DFT results

Task: estimate the r2SCAN result for Sn16PoS31 (R3m, No. 160).
Answer: magnetic moment per atom 0.0 Bohr magnetons per atom

Task: estimate the r2SCAN result for Y3Ni7Ge4 (C2/m, No. 12).
Answer: magnetic moment per atom 0.0 Bohr magnetons per atom

In the lab, MnFeGaO4 (spinel, Fd-3m) shows a saturation moment per atom of 0.119 μB (quenched).
Q: What does r2SCAN+U give for MnFeGaO4 (Imma, No. 74)?
A: The magnetic moment per atom is 0.0 Bohr magnetons per atom.

Q: What does r2SCAN give for Cs3SrEu4Mo8O32 (F222) (remark: the magnetic order is undecided)?
A: The magnetic moment per atom is 0.5 Bohr magnetons per atom.

Q: What does r2SCAN+rVV10 give for Tl16Hg7OsTe16 (P1, No. 1)?
A: The magnetic moment per atom is 0.0 Bohr magnetons per atom.

Task: estimate the r2SCAN+U result for La2FeO5 (Pnma, No. 62) (remark: the magnetic order is undecided).
Answer: magnetic moment per atom 0.5 Bohr magnetons per atom

Q: What does r2SCAN+rVV10 give for SrAg (Pnma, No. 62)?
A: The magnetic moment per atom is 0.0 Bohr magnetons per atom.

Q: What does r2SCAN give for Sc3Ni6Pb5 (Immm, No. 71)?
A: The magnetic moment per atom is 0.0 Bohr magnetons per atom.